First-principles data

When the (100) surface plane of Cs₂TiClBr₅ [No. 107] (7.5 Å film) is calculated with DFT-LDA, the ionisation energy is 6.63 eV. When Cu substituting for Ti (Cu_Ti) in cubic TiS₂ (12.5% Cu) is calculated with HSE06 hybrid DFT, the calculated electronic gap between occupied and empty levels is 0.000 eV. When the (001) surface plane of K₂VBr₆ [No. 12] (17.8 Å film) is calculated with HSE06 hybrid DFT, the maximum spin magnetic moment on a single atom is 1.065 μ_B. We ran HSE06 hybrid DFT on the (001) surface plane of NbCoAl [No. 62] (10.9 Å film) and found that its electron work function is 4.06 eV. We ran N12-SX on the (11-20) surface plane of CsRbY₂Se₄ [No. 187] (10.4 Å film) and found that its calculated E_g (direct) is 2.752 eV. We ran GGA-PBEsol on the (110) surface plane of CrCuAl [No. 129] (8.3 Å film) and found that its density of electronic states g(E) within roughly 0.2 eV on either side of the Fermi level is 0.650 states/eV per atom. When In substituting for vanadium (In_V) in L12 VIr₃ (1 in 8) is calculated with rev-vdW-DF2 (remark: doubtful: it includes the strain energy of another functional's geometry), the substitution energy is 2.11 eV. We ran MS2 on SiGe5C4 [Cm] and found that its density of electronic states g(E) within roughly 0.4 eV on either side of the Fermi level is 0.086 states/eV per atom. When Be substituting for Pt (Be_Pt) in fct CoPt (1 in 16) is calculated with MACE-MPA-0 (machine-learned potential), the substitution energy is 0.02 eV. When Se substituting for S in La2BiS [R-3m] (25% Se) is calculated with GGA-PBEsol, the density of electronic states g(E) within roughly 0.4 eV on either side of the Fermi level is 0.475 states/eV per atom. We ran r2SCAN meta-GGA on the (100) surface of CaNiRuGe2 [I-4m2] (4.0 Å film) and found that its E_surf is 1.50 J/m². We ran TASK on the (110) surface of MgAuIn [F-43m] (9.1 Å film) and found that its density of electronic states g(E) within roughly 0.2 eV on either side of the Fermi level is 0.292 states/eV per atom. When the (001) surface of Ti2VGe6 [C222] (20.0 Å film) is calculated with MS-PBEl, the electron work function is 3.84 eV. When Cl substituting for S (Cl_S) (site 3 of 5) in a sheet of Hf₂Zr₂S₅Te₃ (1 in 15) is calculated with HSE06 hybrid DFT, the density of electronic states g(E) within roughly 0.4 eV on either side of the Fermi level is 0.155 states/eV per atom. We ran SG4 on the (010) surface of CsPbAs [R3m] (19.6 Å film) and found that its calculated band gap is 0.40 eV. When SrCuRhSb2 [P4/nmm] is calculated with PET-OMAD-S (machine-learned potential) (remark: without LO-TO splitting), the highest phonon wavenumber at q = 0 (without LO–TO splitting) is 214 cm-1. When the (110) surface plane of Zr₃Se₄ [No. 12] (10.4 Å film) is calculated with DFT-LDA, the density of electronic states g(E) within roughly 0.2 eV on either side of the Fermi level is 0.642 states/eV per atom. We ran r2SCAN meta-GGA on the (010) surface plane of NaBH₃ [No. 2] (12.7 Å film) and found that its ionisation energy is 4.98 eV. We ran HSE06 hybrid DFT on Zn substituting for Al (Zn_Al) (site 2 of 3) in InAl₃P₄ [No. 6] (1 in 12) and found that its calculated maximum bandgap in the neighbourhood of the Fermi energy is 2.111 eV and its calculated electronic gap between occupied and empty levels is 0.000 eV. We ran AM05 on Cs₂NaMnH₆ [No. 164] and found that its calculated maximum bandgap in the neighbourhood of the Fermi energy is 1.291 eV and its calculated electronic gap between occupied and empty levels is 0.000 eV. When a (110) film of Cs2TlMnCl6 (about 8 Å thick (on the ordered crystal's own axes)) is calculated with HSE06 hybrid DFT, the calculated band gap is 1.54 eV. When the (010) surface plane of Pb₂Cd₂S₃Te [No. 8] (10.2 Å film) is calculated with r2SCAN meta-GGA, the average nearest-neighbor distance is 2.610 angstrom, the distance between the top and bottom atomic planes of the slab is 9.580 angstrom and the shortest interatomic distance d_min is 2.470 angstrom. When a neutral O interstitial in Nb3Cu [P4/nmm] (32-atom cell) is calculated with HSE06 hybrid DFT, the density of electronic states g(E) within roughly 0.4 eV on either side of the Fermi level is 0.587 states/eV per atom. We ran BEEF-vdW on the (100) surface of Ni3In [I4/mmm] (3.8 Å film) (remark: doubtful: it includes the strain energy of another functional's geometry) and found that its E_surf is 1.40 J/m². When Cd3Zn2S3Te2 [Cm] is calculated with r²SCAN+D3(BJ)-ATM+SOC, the directionally averaged hole effective mass (harmonic mean) is 0.281 mₑ. When LaBrI₂ [No. 11] is calculated with HSEsol+SOC, the electron band mass is 1.05 mₑ. When Ga₈Al₃ [No. 12] is calculated with r2SCAN meta-GGA, the unit-cell edge length a is 8.889 angstrom, the unit-cell edge length b is 3.997 angstrom, the lattice parameter c is 11.05 angstrom, the calculated density is 5.632 g/cm3, the average nearest-neighbor distance is 2.813 angstrom and the lattice parameter β (conventional cell) is 106.5 °. When a neutral Hf monovacancy (V_Hf) (site 3 of 3) in Hf₅TaRu₆ [No. 71] (24-atom cell) is calculated with HSE06 hybrid DFT, the density of electronic states g(E) within roughly 0.4 eV on either side of the Fermi level is 0.176 states/eV per atom. When Sb substituting for Pb in tetragonal PbTiO3 [P4mm] (1 in 8) is calculated with TM (remark: doubtful), the net spin magnetic moment per cell is 0.111 μ_B and the maximum spin magnetic moment on a single atom is 0.018 μ_B. When the (100) surface plane of MgZn₂Se₂Te [No. 44] (4.1 Å film) is calculated with r2SCAN meta-GGA, the calculated E_g (direct) is 3.190 eV. When SrRhPF [No. 129] is calculated with GGA-PBEsol, the density of electronic states g(E) within roughly 0.4 eV on either side of the Fermi level is 0.467 states/eV per atom. When Cd substituting for Al (Cd_Al) in β1-Cu₃Al [No. 225] (1 in 8) is calculated with r2SCAN meta-GGA, the substitution energy is 1.10 eV.